Calculated properties

At the DFT-PBE level, CaPbHfTiO6 (I-4) (+1% biaxial strain in the (110) plane) shows a calculated energy gap of 2.52 eV.
According to DFT-PBEsol, CsZr2P2 (I4/mmm) has a calculated energy gap of 0.00 eV.
According to DFT-r2SCAN, GeSi5N8 (Pm) (+1% biaxial strain in the (001) plane) has a calculated energy gap of 4.52 eV.
According to HSE03, Li2 Te2 V1 (P-4m2, no. 115) has a calculated energy gap of 0.00 eV.
According to DFT-HSE06, a sheet of WSeTe has a calculated energy gap of 1.75 eV.
At the BLYP level, Y2ScGaN4 (R-3m) shows a calculated energy gap of 0.73 eV.
According to DFT-PBEsol, Co1 Ge6 Ni1 Ru1 (P3m1, no. 156) ([1-100], [0001] shear strain component = +3.6%) has a calculated energy gap of 0.00 eV.
According to optB88-vdW, Zn4Te3Se (P-43m) has a calculated energy gap of 1.04 eV.
At the WC level, YBiCr2O6 (R3) (+3.6% biaxial strain in the (0001) plane, other dimensions held) shows a calculated energy gap of 0.89 eV.
At the HSE06@PBE level, 2H-SiC (P63mc) shows a calculated energy gap of 3.20 eV. Experimentally, it has a band gap of 3.2 eV (2H).
At the revPBE level, Li2CuSb (F-43m) shows a calculated energy gap of 0.47 eV.
At the DFT-r2SCAN level, Cs₂SnI₆ double perovskite ([001] axis strained uniaxially by +2%) shows a calculated energy gap of 0.41 eV.